Computed values

Crystal	Space group	Case	Functional	Remark	Result
C absorbed interstitially just under the (110) surface of Mo	-	1.8 C atoms/nm², most stable site 2.15 to 4.3 Å deep	rev-vdW-DF2	-	height of C above the clean surface's top atoms -3.20 Å; distance from C to the nearest Mo 1.97 Å; Bader charge of C -1.40 e
gas-phase reaction Si(NMe2)3(OEt) → SiH(NMe2)3 + MeCHO	-	-	transition-state theory on ωB97M-V//PBE0-D3(BJ)	not checked against measurements	log10 of the high-pressure rate constant in s⁻¹ (200 °C) -20.5; log10 of the high-pressure rate constant in s⁻¹ (300 °C) -14.6; log10 of the high-pressure rate constant in s⁻¹ (400 °C) -10.5
gaseous SbH2(tBu)	-	name: (tert-butyl)dihydridoantimony	B2GP-PLYP-D3(BJ)//ωB97X-D3(BJ)	not checked against measurements; the ion is at best metastable	adiabatic electron affinity -0.60 eV; anion vertical detachment energy 0.55 eV
sapphire (aluminum(III) oxide)	-	substitutional Zr on the Al site	DD-RSH-CAM	less sure for a partly filled d or f shell; the host's gap may be too wide; this method missed its lab check	transition level above valence band (+1/0) 7.33 eV; transition level below conduction band (+1/0) 2.65 eV; transition level above valence band (0/-1) 8.60 eV; transition level below conduction band (0/-1) 1.38 eV
gas-phase GeF2Br2 fragmenting into GeFBr2 and atomic fluorine	-	-	CCSD(T)//ωB97X-D3(BJ)	not checked against measurements	bond dissociation energy at 0 K 5.19 eV
polar Pca2₁ phase of ZrO2 with 6.25 cat.% Si	-	(001) film at -1% biaxial strain, one quasi-random Zr30Si2O64 cell, uniform polarization reversal with the polar and spacer layers swapping roles	r2SCAN+rVV10	not checked against measurements	switching barrier 13.5 meV per formula unit; energy of the reversed state relative to the start, with the dopants left in place 0.0 meV per formula unit; spontaneous polarization (half the charge switched along c) 43.0 μC/cm²
wurtzite AlN	P63mc	C on N's site next to Si on Al's site, charge 0	r²SCAN	such values missed their lab check	initial-state N 1s binding-energy shift from the perfect crystal (one atom 2.3 Å from the defect's centre, the lower in value of 2 sorts there) 0.52 eV; initial-state N 1s binding-energy shift from the perfect crystal (mean over 2 atoms 2.3 Å from the defect's centre, the higher in value of 2 sorts there) 0.60 eV; initial-state N 1s binding-energy shift from the perfect crystal (mean over 2 atoms 3.3 Å from the defect's centre) -0.15 eV
low quartz (silicon(IV) oxide)	-	substitutional Li on the Si site	r2SCAN with HSE06 band edges + a polaron self-interaction correction	an unsure finite-size correction; the host's gap may be too narrow; the carriers probably lie mostly on the host's atoms	transition level above valence band (-2/-3) 5.73 eV; transition level below conduction band (-2/-3) 2.07 eV